Computed values

Crystal	Symmetry	Functional	Result
CaPdPb	P-62m	r²SCAN	ωp 3.68 eV; Fermi velocity vF (rms) 5.10 ×10⁵ m/s; resistivity–mean free path product (ρλ) 21.0 ×10⁻¹⁶ Ω m²; minimum plasma frequency 3.36 eV; max. plasma freq. 4.25 eV; product of resistivity and electron mean free path along the most favourable axis 17.9 ×10⁻¹⁶ Ω m²
Na2Li3AuO4	C2/m	r²SCAN shifted to the HSE06 gap	lowest photon energy with direct absorption coefficient α_dir ≥ 1 μm⁻¹ 4.14 eV; computed absorption edge offset above Eg 0.37 eV; lowest photon energy with direct absorption coefficient α_dir ≥ 10 μm⁻¹ 4.70 eV; direct-transition absorption coefficient α(589 nm) 0.00 per μm; limiting efficiency of a 0.5-micrometre-thick solar cell based on the direct absorption spectrum 0.0 %
AgFeP2O7	P21/c	r²SCAN+U	mean Bader basin volume V_Bader of Ag 19.3 Å^3; mean Bader basin volume V_Bader of Fe 7.5 Å^3; mean Bader basin volume V_Bader of P 2.8 Å^3; mean Bader basin volume V_Bader of O 14.2 Å^3
TaO2	P21/c	r²SCAN	elastic constant C46 -6.2 GPa
C14H12CoN4O5	C2/m	HSE	computed E_gap 2.12 eV
ZnZr4N2S	P-6m2	r²SCAN	imaginary part of the dielectric constant due to interband transitions at 3 eV 11; imaginary part of the dielectric constant due to interband transitions at 5 eV 4.4
Cs2SnSb2	Ibam	r²SCAN+rVV10	VBM-referenced center of mass of the occupied Sb 5s partial DOS -8.40 eV; occupation n_5p per Sb atom 4.0; VBM-referenced center of mass of the occupied Sb 5p partial DOS -1.47 eV
ThB2O5	C2/c	r²SCAN	elastic constant C46 -4.1 GPa
C6H6ClO2PSn	P-1	r²SCAN+rVV10	elastic constant C45 -1.0 GPa; elastic constant C46 0.3 GPa; elastic constant C56 0.7 GPa
C22H28N2O6	P-1	r²SCAN+rVV10	convex hull distance ΔE_hull 173 meV per atom; atomisation energy per atom 4.78 eV atom⁻¹; volumetric mass density 1.39 g/cm^3
LaCu2Al5	Immm	r²SCAN	mean atoms-in-molecules (AIM) charge on La 1.40 e; mean atoms-in-molecules (AIM) charge on Cu -2.77 e; mean atoms-in-molecules (AIM) charge on Al 0.83 e
NdPuZn2Sb2O2	P4mm	r²SCAN	atomic volume 20.6 Å³/atom
Mg14CrVO16	P4/mmm	r²SCAN+U	unsigned quadrupole coupling constant (QCC) of V 1.95 MHz; maximum vanadium nuclear quadrupole resonance (NQR) frequency 0.419 MHz
Ba4HgIn	P4/mmm	r²SCAN	μ0M 0.010 T; spin polarization ratio at the Fermi level -4 %
Y3Mg9Pd2	Immm	r²SCAN	mean atoms-in-molecules (AIM) charge on Y 1.29 e; mean atoms-in-molecules (AIM) charge on Pd -3.46 e
TlAmSe2	R-3m	r²SCAN+rVV10	abs(m_spin) on Am (SOC) 5.81 μ_B